First-principles data

r2SCAN+rVV10 predicts that NaO (P63/mmc) (remark: doubtful: it includes the strain energy of another functional's geometry) has a structural energy difference relative to the P-62m form of 761.9 meV/atom. DFT-PBEsol predicts that RbO (P63/mmc) has a structural energy difference relative to the P-62m form of 37.05 meV/atom.